DFT results

When FrPdO2 (Cmcm) is calculated with DFT-PBEsol (remark: without LO-TO splitting), the highest optical phonon frequency at Γ is 606 1/cm.

When Sc2AuZnSi2 (P-6m2) is calculated with DFT-PBEsol (remark: without LO-TO splitting), the highest optical phonon frequency at Γ is 354 1/cm.

We ran PET-MAD-S 1.6 (machine-learned potential) on AuCu2SiS4 (I-42m) (remark: without LO-TO splitting) and found that its highest optical phonon frequency at Γ is 472 1/cm.

When L12 TiPt3 (Pm-3m) is calculated with PET-OMat-S (machine-learned potential) (remark: without LO-TO splitting), the highest optical phonon frequency at Γ is 168 1/cm.

When Ta3Pd (Pm-3n) is calculated with MACE-MPA-0 (machine-learned potential) (remark: without LO-TO splitting), the highest optical phonon frequency at Γ is 123 1/cm.

When Hf2ZrSiO8 (I-42m) is calculated with DFT-PBEsol (remark: without LO-TO splitting), the highest optical phonon frequency at Γ is 837 1/cm.

When W2GaP (P4mm) is calculated with DFT-PBEsol (remark: without LO-TO splitting), the highest optical phonon frequency at Γ is 311 1/cm.

We ran SevenNet-0 (machine-learned potential) on CoCuPd8 (Cmmm) (at 3 GPa) (remark: without LO-TO splitting) and found that its highest optical phonon frequency at Γ is 224 1/cm.

When PtNi2Al (I-4m2) is calculated with DFT-r2SCAN (remark: doubtful; without LO-TO splitting), the highest optical phonon frequency at Γ is 316 1/cm.

When Ti3Cu4 (I4/mmm) (+2% biaxial strain in the (001) plane, other dimensions held) is calculated with DFT-r2SCAN (remark: without LO-TO splitting), the highest optical phonon frequency at Γ is 305 1/cm.

We ran DFT-r2SCAN on Ge2CN4 (Aea2) (on the lattice of Si2CN4) (remark: without LO-TO splitting) and found that its highest optical phonon frequency at Γ is 2256 1/cm.

We ran DFT-PBEsol on K2Ag2SeTe (P-6m2) (remark: without LO-TO splitting) and found that its highest optical phonon frequency at Γ is 169 1/cm.